Within DFT-LDA, polar orthorhombic (Pca21) ZrO2 with Tm on 12.5% of the cation sites and compensating vacancies on 3.12% of the O sites (stress-free, one quasi-random Zr28Tm4O62 cell, single domain, axis 1 the long one and 3 along the polarization as counted from fluorite) (remark: not checked against measurements; the polar phase is strongly distorted; functionals disagree widely) is found to have a piezoelectric charge coefficient (d33) of -1.3 pm/V and an effective piezoelectric coefficient d33,f of a clamped film along c of -1.23 pm/V.

The band of the bend of OH bonded to Hf and Si (mixed with the Si-O stretch of O bonded to Hf and Si; the higher in wavenumber of 2 such; one mode per cell) at the reacting site before the step O-H* + (O)2HfCl2* → (O)3HfCl* + HCl (earlier: HfCl4 binds at O-H and loses Cl as HCl, then the grafted group loses Cl as HCl to another O-H) on amorphous SiO2 with 4.1 OH per nm² (1.5 nm² cell) was studied in r2SCAN+rVV10 (remark: such values missed their lab check in r2SCAN+rVV10; one small patch, and a learned potential made the glass), where its harmonic vibrational frequency equals 1031 1/cm.

Within r2SCAN on r2SCAN+rVV10 geometries, a surface Hf atom (bonded to 4 O, and to Cl of the adsorbate; 0.8 Å below the adsorbate-free surface's top heavy atom) beside reacted HCl (split into Cl (on Hf) and H (on O)) on bare monoclinic HfO2(001) (coverage 0.95 per nm²) (remark: the surface is metastable, as it has a lower form; other products may be lower) is found to have an initial-state Bader charge of Hf (no core hole) of 2.51 e and a Bader atomic charge q(Hf) in the core-hole final state, hole charge counted of 2.64 e.

Within DFT (PBEsol), wurtzite Al0.83Sc0.17N with compensating vacancies on 4.17% of the cation sites and compensating vacancies on 4.17% of the N sites (stress-free, one quasi-random Al38Sc8N46 cell, uniform polarization reversal through the layered hexagonal structure) (remark: the same calculation in r2SCAN+rVV10 missed its lab check; real films switch at far lower fields) is found to have an intrinsic coercive field for forward switching, from the steepest slope of the energy path of 11.6 MV/cm and a theoretical intrinsic coercivity from the steepest slope of the polarization-reversal path, backward of 12.6 MV/cm.

Within r2SCAN+rVV10, wurtzite AlN with Mg on 16.7% of the cation sites and Hf on 16.7% of the cation sites ((0001) film at -2% biaxial strain, one quasi-random Al32Mg8Hf8N48 cell) is found to have a mass density of 4.891 g/cm³, an effective polar phonon frequency for E ⊥ c of 628 1/cm and an effective polar phonon frequency parallel to c of 540 1/cm.

The Fe interstitial in 4H-SiC (net spin 0 μB at charge +2 and 1 μB at charge +1, in a metastable form at charge +1) was studied in DD-r2SCAN (remark: a lower electronic state was found), where its mass-weighted displacement ΔQ between charge states +2 and +1 equals 0.85 amu^½ Å and its peak atomic displacement for the +2/+1 charge-state pair equals 0.07 angstrom.

the gas-phase dissociative electron attachment e⁻ + SiOClBr → SiOBr + Cl⁻ was studied in B2GP-PLYP-D3(BJ)//ωB97X-D3(BJ) (remark: not checked against measurements), where its thermochemical threshold E_th(0 K) equals 0.67 eV.

Within harmonic transition-state theory on rev-vdW-DF2, the surface reaction chd(ads) → cyclo[CH2CHCHCHCHCH](ads) + H(ads) on Rh(211) (chd: 1,3-cyclohexadiene) (remark: this method missed its lab check on barriers) is found to have a base-10 logarithm of the forward reaction rate constant in s⁻¹ at 200 °C of 9.5, a base-10 logarithm of the forward reaction rate constant in s⁻¹ at 300 °C of 10.1, a base-10 logarithm of the forward reaction rate constant in s⁻¹ at 400 °C of 10.5, a base-10 logarithm of the per-site reverse rate constant in s⁻¹ at 300 °C and unit coverages of 6.4 and a log10 of the fraction of gas-phase collisions with the surface that lead to reaction at 300 °C of 0.0.

Within harmonic transition-state theory on r2SCAN+rVV10//rev-vdW-DF2, the reaction TiCpCl3* + H* → TiCl3* + CpH* on Si-terminated C49-TiSi2(021) (axes a < c < b) (remark: the same calculation in rev-vdW-DF2 missed its lab check on barriers; the surface itself rearranges; only an estimate, as no saddle converged) is found to have a base-10 logarithm of the per-site reverse rate constant in s⁻¹ at 300 °C and unit coverages of -1.9.

Within DFT-LDA, TiO2 in the anatase structure ((112) film at -1% biaxial strain, space group C2/c, the ideal anatase cell's axes a ≤ b, single domain at 0 K and fixed strain) (remark: the same calculation in r2SCAN+rVV10 missed its lab check) is found to have an orientationally averaged static dielectric constant of 43.4, an out-of-plane static dielectric constant of 49.3, a static dielectric constant ε_0 in the a direction of 51.6, a static permittivity ε_b of 51.6 and a static dielectric constant along c of 26.9.

the aqueous cleavage of the Si-O bond of SiF3-OB(OH)2 (a cluster model of borosilicate glass) by water (3 further explicit waters, in pure water, associative path) was studied in LC-ωPBE-D3(BJ)/SMD//B3LYP-D4 (remark: this method missed its lab check; the change with temperature is unreliable), where its log10(k_Eyring/s⁻¹) per bond at 80 °C in pure water equals 7.1 and its log10(k_Eyring/s⁻¹) per bond at 160 °C in pure water equals 6.9.

Within optB88-vdW//rev-vdW-DF2, CCCC adsorbed on Ru(10-11) (remark: the same calculation in rev-vdW-DF2 missed its lab check) is found to have a formation energy referenced to gas-phase CH4 and H2 of 5.53 eV.

The reaction MeSO3H → O3SMe* + H* (by O-H scission, with the H going to the surface's N; MeSO3H = methanesulfonic acid) on bare TiN(100) (1.16 nm² cell, gas at 10 Pa) was studied in transition-state theory on r2SCAN+rVV10 (remark: this method missed its lab check on sticking probabilities; its electronic state is in doubt; no saddle was found; the product can fall back, so it assumes a further step that takes 1 s), where its log10 of the net rate per site in s⁻¹ at 150 °C, ignoring competing reactions equals 4.4, its log10 of the net rate per site in s⁻¹ at 250 °C, ignoring competing reactions equals 4.4, its log10 of the net rate per site in s⁻¹ at 350 °C, ignoring competing reactions equals 4.3 and its log10 of the net rate per site in s⁻¹ at 450 °C, ignoring competing reactions equals 3.2.

an additional Sr atom in organosilicate glass (SiCOH) with a 25% fraction of CH2 bridging groups (charge +1, mean over cells' lowest sites) was studied in r2SCAN meta-GGA (remark: this method missed its lab check; the glass is a bond-switching model), where its d_min(Sr–X), X = any neighbouring atom equals 2.56 angstrom.

Within rev-vdW-DF2//r2SCAN+rVV10, the reaction MoCl5 → MoCl4* + Cl* at a full inhibitor layer of 2,2,6,6-tetramethyl-3,5-heptanedione (enol) (bound by Hthd → C11H19O2* + ½ H2; 1.3 per nm²) on clean W(110) (1.48 nm² cell) (remark: not checked against measurements; from a constrained structure, not a true saddle) is found to have a transition-state energy relative to the separated reactants of -3.57 eV and a TS energy on the inhibited surface relative to that on the uninhibited surface, each at its best site of 2.57 eV.

Within PBE0-D3(BJ)//ωB97X-D3(BJ), the gas-phase dissociative electron attachment e⁻ + CoS2 → CoS + S⁻ (remark: not checked against measurements; a ground state's spin is unsure) is found to have a thermochemical threshold E_th(0 K) of 0.64 eV.